Crystal	Symmetry	Case	Method	Remark	Result
Bi2F8Ni	C2/m, monoclinic	nanosheet, 1L	rVV10	not the ground state	cleavage energy 0.36 J m-2
GaIr2SnSr	P4/nmm, tetragonal	neutral C_i center, 30-atom supercell	GGA-PBEsol	-	DOS near EF (about ±0.4 eV) 0.464 states/eV per atom
Ag2BaSe2SiTe2	C2, monoclinic	neutral Si_Te center, 32 atoms per supercell, pure elements as reference	r²SCAN	-	E_f 2.42 eV
GaMg	P-6m2, hexagonal	(11-20) face, 6.3 Å thick	HSE	doubtful: it includes the strain energy of another functional's geometry	surface energy γ 0.67 J m-2